First-principles data

Crystal; Symmetry; Method; Volume [Å³/atom]
ordered GaSb0.75As0.25; Cm; LDA; 26.4